a 2-atom Zn cluster on Si(111), with one H on each top Si atom, lowest flat-lying form by r2SCAN+rVV10 -> r$_{min}$(Zn-Zn) within the cluster 2.85 Å, shortest distance to a surface H atom 2.72 Å, Q$_{Bader}$ of the cluster 0.07 e, m$_{s}$ of the cluster (Hirshfeld, net) 0.0 Bohr magnetons, E$_{adh}$ (vs. isolated cluster at its as-adsorbed geometry, positive if bound) 0.28 eV